Computed values

gaseous Al(iBu)3 (name: triisobutylaluminium (TIBA)) was studied in binary-encounter-Bethe (BEB) theory on Hartree-Fock orbitals with an ωB97M-V threshold (remark: this method missed its lab check), where its maximum total EI cross section equals 35.5 Å². gaseous TiCl(OMe)2 (name: chlorodimethoxotitanium) was studied in binary-encounter-Bethe (BEB) theory on G0W0 levels//ωB97X-D3(BJ) (remark: not checked against measurements), where its maximum total EI cross section equals 16.9 Å² and its peak position of the electron-impact ionization cross section equals 79 eV.